1. H-terminated 2×1 surface of 3C-SiC(001), neutral B atom on Si's site, 1.52 nm² cell: RPBE//r²SCAN+rVV10 (remark: r2SCAN+rVV10 missed its lab check; a carrier lies partly on the slab's underside; may include the trapping of the dopant's carrier) ΔE_seg (L9 → L1, surface layer), <0 favourable -1.09 eV, layer-9-to-layer-3 segregation energy, inter-row position, negative values favour segregation 0.25 eV, E_seg (layer 9 → layer 1), with that site's H released as ½ H2(g), negative if favorable -1.38 eV
2. Ge(001)-(2×1):H, neutral Pb atom on Ge's site, 1.28 nm² cell: HSE06-D3(BJ)//r²SCAN+rVV10 (remark: r2SCAN+rVV10 missed its lab check) ΔE_seg (L9 → L1, surface layer), <0 favourable 0.02 eV, layer-9-to-layer-2 segregation energy, negative values favour segregation -0.13 eV, layer-9-to-layer-3 segregation energy, inter-row position, negative values favour segregation -0.25 eV, layer-9-to-layer-3 segregation energy, beneath-dimer-row position, negative values favour segregation 0.14 eV, E_seg(9→4), inter-row site, negative = favourable -0.17 eV, segregation energy from the ninth to the fourth atomic layer (under a dimer row), negative if favourable 0.17 eV